Computed values

## tetragonal MoTiC (space group I-4m2, #119), (100) facet, d_slab = 6.4 Å
PBE results
N(E) within ~0.2 eV of E_F: 0.800 states/eV per atom

## tetragonal AlGa2AsSb2 (space group I-4m2, #119), (100) facet, d_slab = 5.3 Å
PBEsol results
N(E) within ~0.2 eV of E_F: 0.333 states/eV per atom